Calculated properties

crystal	space group	system	theory	result
tetragonal AgInAt<sub>4</sub>	I-4, #82	-	HSE06	calculated bandgap 2.40 eV
Cs2FeTiO4	C2	-	r²SCAN+U	crystal density 3.98 g/cm^3
RbNa2NbO4	I-42m	-	r2SCAN	high-frequency dielectric constant ε<sub>∞</sub> (r2SCAN) 2.73
tetragonal Ba<sub>4</sub>Bi<sub>2</sub>Te	I4/mmm, #139	-	HSE06	volume 52.2 Å³/atom
cubic LiBrF<sub>6</sub>	Fm-3m, #225	-	r2SCAN	shear modulus G 16 GPa; E 41 GPa
monoclinic NbO<sub>2</sub>	P2<sub>1</sub>/c, #14	-	r²SCAN+D4	net spin moment 0.00 μB/atom
Rb2Mn3Te4	Ibam	-	PBE	largest atomic magnetic moment 4.05 μB; magnetisation μ<sub>0M</sub> 0.00 T; min(E<sub>non</sub>-FM) − E<sub>FM</sub> -339 meV per magnetic atom
orthorhombic YNiMn<sub>2</sub>O<sub>6</sub>	Immm, #71	-	r2SCAN	net spin moment 0.60 μB/atom
Li3AlMo2O6	P1	-	r²SCAN+U	volume 9.5 Å³/atom
monoclinic PbSeO<sub>3</sub>	Cc, #9	-	PBE	net spin moment 0.00 μB/atom
cubic MnZn<sub>2</sub>	Fd-3m, #227	-	r2SCAN	crystal density 7.15 g/cm^3; energy above the convex hull of competing phases 6 meV atom⁻¹; cohesive energy E<sub>c</sub> 2.16 eV/atom; DOS at the Fermi level 0.25 per eV per atom
monoclinic K<sub>2</sub>Ba<sub>2</sub>W<sub>3</sub>O<sub>12</sub>	C2, #5	-	HSE06	calculated bandgap 5.91 eV
triclinic Y<sub>2</sub>Be<sub>2</sub>O<sub>5</sub>	P-1, #2	-	r2SCAN	volume 12.5 Å³/atom
tetragonal Cs<sub>6</sub>OI<sub>2</sub>	P4/mnc, #128	-	PBE	volume 59.9 Å³/atom
monoclinic Cs<sub>3</sub>As<sub>7</sub>	P2<sub>1</sub>/m, #11	spin-restricted	r²SCAN+rVV10	formation energy -0.46 eV/atom
AgAu3I4	C2/m	-	r²SCAN+rVV10	crystal density 7.77 g/cm^3; energy above the convex hull of competing phases 21 meV atom⁻¹; cohesive energy E<sub>c</sub> 2.63 eV/atom